First-principles data

At the r2SCAN-L level, ZrHfMo (I4mm) shows a volume of 20.1 Å3/atom.